DFT results

shorted FeCAP made of (001)-oriented Pca21 HfO2 and (111)-oriented, titanium-terminated TiN electrodes, 8 cation planes thick, rock-salt TiN strained to fit the film, abrupt single-domain model, polarization counted from cubic fluorite, with 1 O removed for each outermost cation at its top interface, polarized away from the top interface, planes counted from the interface that the polarization points away from | r2SCAN+rVV10 (remark: not checked against measurements) | mean cation Bader charge in cation plane 7: 2.64 e | mean cation Bader charge in cation plane 8: 1.90 e